Simulation summary

DFT-PBEsol run on Mg3Cd3Zn2Se8 (P-4), neutral vacant selenium site (Va_Se) (next to 2 Cd, 1 Mg and 1 Zn), 32-atom cell, μi = μi(pure element) finished: formation energy = 2.74 eV
DFT-PBEsol run on LaZnSbO (R-3m), neutral vacant oxygen site (Va_O), 32-atom cell, μi = μi(pure element) finished: formation energy = 6.00 eV